DFT results

PBEsol run on MnB₂GeO₆ [R3̄, rhombohedral], spin-restricted finished: energy relative to the ferromagnetic start = 1991 meV per Mn atom
rev-vdW-DF2 run on manganese bromide MnBr₃ [R3̄, rhombohedral], spin-restricted finished: energy relative to the ferromagnetic start = 1028 meV per Mn atom